Calculated properties

PBEsol gives a (001)-oriented rock-salt rubidium fluoride surface (11.5 Å film) (remark: doubtful: it includes the strain energy of another functional's geometry) a surface energy of 0.16 J/m².
PBE gives a (111)-oriented L12 AuCu3 surface [Pm-3m] (4.4 Å film) (remark: doubtful) a density of states within about 0.2 eV of the Fermi level of 0.330 states/eV per atom.
HSE06@PBE gives a (100)-oriented IrSbTe surface [Pca2_1] (16.0 Å film) an ionization potential of 5.16 eV.
r2SCAN+D3(BJ)-ATM gives a two-dimensional crystal of ordered Hf0.5Zr0.5S2 [P2/m] (1 layer) a calculated smallest direct gap of 1.558 eV.
PBE predicts that a neutral vacancy on the Ti sublattice (site 2 of 2) in HfZrTi2O8 [I-4m2] (36-atom cell, from the pure elements) has a defect formation energy of 14.37 eV.
PBEsol gives a (100)-oriented zirconium oxide surface [P4_2/nmc] (10.8 Å film) a surface energy of 1.17 J/m². When ZrO2 (tetragonal, P42/nmc) is measured, the mean surface energy is 0.9 J/m² (powder, nanostructure, surface enthalpy, nanocrystalline, area from XRD crystallite size, oxide melt solution calorimetry).
HSE06@PBE predicts that a (100)-oriented Al2BP3 surface [I-4m2] (7.2 Å film) has an electron affinity of 4.51 eV.
r2SCAN+rVV10 gives a (010)-oriented surface of modderite (cobalt arsenide) (5.2 Å film) a density of states within about 0.4 eV of the Fermi level of 0.612 states/eV per atom, a spin polarisation near the Fermi level of -26.58 % and a largest spin moment on one atom of 1.135 μB.
PBE gives a (010)-oriented KLiAu2S2 surface [Amm2] (8.8 Å film) (remark: doubtful: the cells may differ in a second way, such as a distortion that only some of them made, so their differences needn't come from the stated change) an electron affinity of 2.60 eV.
PBEsol predicts that a (100)-oriented NbWSi4 surface [Cmmm] (6.9 Å film) has a surface energy of 2.41 J/m².
PBEsol predicts that the (001) surface of Al4GeO8 [C2/m] (15.1 Å film) has an ionization potential of 6.66 eV.
PBEsol predicts that a substitutional C impurity at the N site in alpha-gallium(III) nitride (1 in 18) has a lattice constant a of 3.183 Å, a lattice constant c of 5.209 Å, a mean distance from the doped site to its 4 nearest neighbours of 1.952 Å and a change in volume per atom of 0.583 %.
PET-MAD-S 1.6 (machine-learned potential) gives a neutral vacancy on the S sublattice (site 6 of 7) in Cd6ZnS7 [P1] (28-atom cell, from the pure elements) a defect formation energy of 3.03 eV.
PBEsol gives calcite-type aluminum orthoborate [R-3c] a calculated band gap of 5.79 eV.
r2SCAN predicts that Zr12Co2AlInSb2 [P-6] has a density of states within about 0.4 eV of the Fermi level of 0.859 states/eV per atom.
LDA gives chalcopyrite AGS a calculated widest gap near the Fermi level of 0.747 eV and a calculated gap between filled and empty levels of 0.747 eV. When it is measured, the band gap is 2.64 eV (chalcopyrite).